{"formula": "reaction CF3CH=CHF(g) + e⁻ → CF3CHCF(g) + H⁻(g)", "case": "parent molecule: (E)-1,3,3,3-tetrafluoropropene", "xc": "CCSD(T)//ωB97X-D3(BJ)", "remark": "not checked against measurements", "Eth (thermochemical, 0 K) [eV]": 4.13}
{"formula": "β-Si3N4", "sg": "P63/m", "case": "interstitial Rh, net spin 1 μB at charge 0 and 0 μB at charge -1", "xc": "r²SCAN", "remark": "the carrier changes its orbital on the way; from an extrapolated curve; such barriers missed their lab check, and real ones can be far lower", "classical hole capture barrier at charge -1 from the configuration coordinate diagram [eV]": 1.06}
{"formula": "Y–Si co-doped polar o-phase HfO2 (Pca2_1) with Y on 6.25% and Si on 3.12% of cation sites, compensated by vacancies on 1.56% of O sites", "case": "zero external stress, random alloy modelled by one Hf29Y2SiO63 SQS", "xc": "HSE", "mean static dielectric constant at fixed strain": 21.0, "static relative permittivity εr along the long axis a at constant strain": 18.2, "strain-clamped static dielectric constant εbb": 22.4, "ε33^S (static, polar axis c)": 22.5}
{"formula": "I* on Al/Ir-terminated IrAl(110)", "xc": "RPBE//rev-vdW-DF2", "remark": "the same calculation in rev-vdW-DF2 missed its lab check on binding energies", "adsorption Gibbs free energy ΔG_ads(T, p) at T = 200 °C and p = 10 Pa, harmonic approximation [eV]": -1.34, "adsorption Gibbs free energy ΔG_ads(T, p) at T = 300 °C and p = 10 Pa, harmonic approximation [eV]": -1.14, "adsorption Gibbs free energy ΔG_ads(T, p) at T = 400 °C and p = 10 Pa, harmonic approximation [eV]": -0.93}
{"formula": "alpha-SnO", "sg": "P4/nmm", "case": "Ag on Sn's site", "xc": "DD-RSH-CAM + a hydrogenic model with r2SCAN's band mass", "remark": "an unsure finite-size correction; less sure for a partly filled d or f shell; the host's gap may be too wide; this method missed its lab check", "acceptor ionization energy (-/0) [eV]": 0.11, "(-/0) charge transition level below the CBM [eV]": 0.39}
{"formula": "gas-phase reaction Hf(NEtMe)(OMe)3 → Hf(OMe)3 + NEtMe", "xc": "a collision-limit estimate on ωB97M(2)//PBE0-D3(BJ)", "remark": "not checked against measurements", "log10 k∞ (s⁻¹), upper bound, 200 °C": -20.7, "log10 k∞ (s⁻¹), upper bound, 300 °C": -13.4, "log10 k∞ (s⁻¹), upper bound, 400 °C": -8.2}
{"formula": "gas-phase dissociative electron attachment e⁻ + BH3(NCMe) → BH2(NCMe) + H⁻", "case": "NCMe: acetonitrile", "xc": "CCSD(T)//ωB97X-D3(BJ)", "remark": "not checked against measurements", "Eth (thermochemical, 0 K) [eV]": 2.55}
{"formula": "aqueous equilibrium [MoO(OH)3(H2O)] + Cl⁻ + H⁺ ⇌ [MoOCl(OH)2(H2O)2]", "xc": "r2SCAN-D4/SMD//B3LYP-D4 with 12 explicit outer waters", "remark": "not checked against measurements, and ωB97M-V/SMD's mean absolute error on binding constants is 1.8 log units", "log K at 25 °C": -0.6}
{"formula": "wurtzite-structure AlN containing 12.5 at.% gallium and 12.5 at.% lutetium relative to total cations", "case": "single-domain, fully relaxed Al36Ga6Lu6N48 supercell, one special quasi-random structure", "xc": "r²SCAN", "remark": "the same calculation in r2SCAN+rVV10 missed its lab check", "33 component of the piezoelectric strain tensor d [pm/V]": 7.2, "31 component of the piezoelectric strain tensor d [pm/V]": -3.0, "15 component of the piezoelectric strain tensor d [pm/V]": -3.0, "substrate-clamped piezoelectric response d33,f along c [pm/V]": 4.95}
{"formula": "amorphous In-Ga-Zn-O (In:Ga:Zn = 1:1:4)", "case": "Ga atom (bonded to 4 O; 2.56 Å from the defect) at an O vacancy holding one H (charge +1; as H on metal; the missing O was bonded to 1 In, 1 Ga and 1 Zn; nearest metals In at 1.8 Å, Zn at 2.5 Å, Ga at 2.6 Å, In at 3.2 Å and Zn at 3.4 Å)", "xc": "HSE06 on r2SCAN geometries", "remark": "such values missed their lab check; a learned potential made the glass", "⁷¹Ga quadrupole coupling constant (C_Q) [MHz]": -23.4}
{"formula": "electron-attachment-induced SiH3 loss from gas-phase In(SiH3)3 giving In(SiH3)2⁻", "xc": "PBE0-D3(BJ)//ωB97X-D3(BJ)", "remark": "not checked against measurements", "Eth (thermochemical, 0 K) [eV]": 0.58}
{"formula": "hydrogenated amorphous silicon nitride (a-SiN:H, 20 at.% H, Si44N62H26 supercell)", "case": "reaction Si-H + H2S → Si-SH + H2 of one molecule with one Si-H bond, at one 1.48 Å bond picked as typical, with the attacked Si bonded to 2 H and 2 N, and the leaving H to 1 Si, with the molecule beside it, before it reacts", "xc": "r2SCAN+rVV10", "remark": "the glass is a bond-switching model; other bonds change too", "QTAIM charge of the attacked Si center [e]": 2.88, "leaving H Bader charge [e]": -0.67, "Bader charge of the sulfur from the molecule [e]": -0.19, "Bader charge of the transferred hydrogen [e]": 0.10}
{"formula": "antipolar Pbca phase of Hf0.5Zr0.5O2 with Be substituted on 6.25% of the cation sites and 3.12% of the O sites vacant for charge compensation", "case": "zero external stress, random alloy modelled by one Hf15Zr15Be2O62 SQS", "xc": "HSE06 on r2SCAN+rVV10 geometries", "remark": "not checked against measurements", "highest occupied electronic level measured from that of the polar Pca2_1 structure, with energies lined up at the anions [eV]": -0.03, "anion-aligned conduction band edge, with the polar Pca21 phase's conduction band edge as zero [eV]": -0.20}
{"formula": "dissociative attachment of a free electron to an isolated SbS molecule to form Sb⁻ and S", "xc": "r2SCAN-D4//ωB97X-D3(BJ)", "remark": "not checked against measurements", "Eth (thermochemical, 0 K) [eV]": 2.64}
{"formula": "dissociative electron attachment to gas-phase CH2FO yielding H⁻ and HCOF", "case": "parent molecule: fluoromethoxy radical", "xc": "ωB97M-V//ωB97X-D3(BJ)", "remark": "not checked against measurements", "Eth (thermochemical, 0 K) [eV]": -0.31}
{"formula": "cubic Cu", "sg": "Fm-3m, No. 225", "case": "Al_Cu at the (111) intrinsic stacking fault", "xc": "r²SCAN", "net atomic charge of Al from Bader analysis, site nearest the fault plane [e]": 1.74, "shortest interatomic distance from Al at the site adjacent to the fault plane (closest site) [Å]": 2.542, "QTAIM charge of Al at a site remote from the fault [e]": 1.76, "shortest bond length of Al in the bulk-like region away from the fault [Å]": 2.541, "defect relaxation volume away from the fault, in the bulk-like region [Å^3]": 2.6}